Simulation summary

At the level of a mean-field microkinetic model on r2SCAN+rVV10//rev-vdW-DF2 (worse than guessing on published processes), thermal ALD of CuAl2 on Al/Cu-terminated θ-CuAl2(101) from Cu(hfac)2, then Al(C2H5)3 (doses: 10 Pa for 2 s then 100 Pa for 10 s, with 5 s purges, hfac: hexafluoroacetylacetonate) (remark: this model missed its lab check; the precursor already loosens a ligand as it lands; the model has no sink for the precursor's carbon, so any that stays limits growth; saturation is unsure, as dense layers rebuild the surface; no growth of CuAl2, with solid C favoured; that may be false, as this functional puts deposition too far uphill) shows a net Al growth per cycle (200 °C) of 0.00 atoms/nm², a net Cu growth per cycle (200 °C) of 0.00 atoms/nm², a net Al growth per cycle (300 °C) of 0.00 atoms/nm², a net Cu growth per cycle (300 °C) of 0.00 atoms/nm², a net Al growth per cycle (400 °C) of 0.00 atoms/nm² and a net Cu growth per cycle (400 °C) of 0.00 atoms/nm².